Compound & Symmetry & Case & Theory & Strain-induced change in total energy [meV atom⁻¹] & Average in-plane normal stress (+ tensile, − compressive) [GPa] \\
\hline
MgCu$_{2}$SiSeTe$_{3}$ & Cm, #8 & +2.25% isotropic strain within the (001) plane & r2SCAN & 5.316 & 1.415 \\